Simulation summary

SrSnO3(010) with a TiN(100) overlayer by r²SCAN+rVV10 -> shortest distance across 2.13 Å, interface dipole -0.20 eV
ZnCr2O4(100) with an IrAs3(100) overlayer by r²SCAN+rVV10 -> shortest distance across 1.81 Å, interface dipole -0.19 eV